Calculated properties

With MACE-MPA-0 (machine-learned potential), we obtain for a neutral S-on-Sb antisite (site 2 of 2) in Sb4S3Te3 [P-1] (30-atom cell, from the pure elements) a formation energy of 0.81 eV.
With DFT (PBE), we obtain for a neutral Ta-on-Nb antisite in TaNbO5 [Pmm2] (28-atom cell, from the pure elements) a formation energy of -0.49 eV.
Calculations on a neutral hydrogen interstitial defect in rock-salt YN [Fm-3m] (supercell of 32 atoms, under nitrogen-rich conditions) with DFT (PBE) yield a formation energy of 0.58 eV.
With DFT (PBE), we obtain for a neutral tantalum vacancy in Nb3TaC4 [P-6m2] (32 atoms per supercell, pure elements as reference) a formation energy of 4.58 eV.
Calculations on a neutral sulfur vacancy in MoTaS2Se2 [P-6m2] (24 atoms per supercell, pure elements as reference) with PBE+D3(BJ) yield a formation energy of 3.70 eV.
Calculations on a neutral mercury-on-zinc antisite (site 1 of 4) in Zn4HgTe5 [Cm] (30 atoms per supercell, pure elements as reference) with DFT (PBE) (remark: doubtful) yield a formation energy of 0.66 eV.
Calculations on a neutral B interstitial in In2GaB3N3P3 [P31m] (36-atom cell, from the pure elements) with MACE-MPA-0 (machine-learned potential) yield a formation energy of 1.29 eV.
With DFT (PBEsol), we obtain for a neutral O vacancy (next to 2 Ti) in HfTiO4 [Pmc21] (24-atom cell, from the pure elements) a formation energy of 6.02 eV.
Calculations on a neutral copper interstitial defect in Zn2Hg3SeTe4 [Cm] (30 atoms per supercell, pure elements as reference) with SevenNet-0 (machine-learned potential) yield a formation energy of 0.84 eV.
Calculations on a neutral In-on-Zn antisite in ZnIn2S4 [Fd-3m] (28-atom cell, from the pure elements) with SevenNet-0+D3(BJ) (machine-learned potential) yield a formation energy of 0.54 eV.
With DFT (PBE), we obtain for a neutral tin vacancy in SnInPd [P3m1] (27 atoms per supercell, pure elements as reference) a formation energy of 0.43 eV.
With DFT (r2SCAN), we obtain for a neutral oxygen vacancy (next to 2 Ta) in TaCu2LaBa2O8 [P4/mmm] (28 atoms per supercell, pure elements as reference) a formation energy of 5.51 eV.